Simulation summary

## polar orthorhombic (Pca21) HfO2 with Nd on 6.25% of the cation sites and compensating vacancies on 1.56% of the O sites, (111) film at -2% biaxial strain, one quasi-random Hf30Nd2O63 cell
r²SCAN+rVV10 results
mean Bader charge of O: -1.36 e